Computed values

At the DFT (r2SCAN) level, LiAg2Cd (Pmmn) shows a spin polarisation of the current, negative for the minority spin of 0.00 %, a lowest plasma frequency of any direction of 6.47 eV, a highest plasma frequency of any direction of 7.98 eV, a resistivity times mean free path of 11.2 10⁻¹⁶ Ω m², a resistivity times mean free path, along the best axis of 9.4 10⁻¹⁶ Ω m² and a resistivity times mean free path, along the worst axis of 13.8 10⁻¹⁶ Ω m².
According to DFT (r2SCAN), ordered YTe₀.₂₅Se₀.₇₅ (P6₃/mmc) has a spin polarisation of the current, negative for the minority spin of 0.00 %, a lowest plasma frequency of any direction of 1.93 eV, a highest plasma frequency of any direction of 2.95 eV, a resistivity times mean free path of 32.0 10⁻¹⁶ Ω m², a resistivity times mean free path, along the best axis of 26.9 10⁻¹⁶ Ω m² and a resistivity times mean free path, along the worst axis of 50.9 10⁻¹⁶ Ω m².